{"compound": "rhombohedral Y3GaO6", "space_group": "R3, no. 146", "method": "SevenNet-0 (machine-learned potential)", "elastic stiffness coefficient c44 [GPa]": 60.13}
{"compound": "beta′-AgZn", "space_group": "Pm-3m, no. 221", "method": "MACE-MPA-0 (machine-learned potential)", "K0 [GPa]": 87}
{"compound": "trigonal Cu2ScGaO4", "space_group": "P-3m1, no. 164", "system": "P = 3 GPa", "method": "HSEsol", "calculated band-gap energy [eV]": 2.62}
{"compound": "tetragonal CaSc2Sn2", "space_group": "P4mm, no. 99", "system": "P = 4 GPa", "method": "DFT (PBEsol)", "mean atomic volume [Å^3/atom]": 30.4}